An O atom (bonded to 4 In at 2.11 to 2.50 Å) in low-density amorphous InGaZnO4 (5.24 g/cm³) (defect-free, melt-quenched sample 2) was studied in LAK on r2SCAN geometries (remark: such values missed their lab check; a learned potential made the glass), where its ¹⁷O quadrupolar coupling constant C_Q equals 2.88 MHz.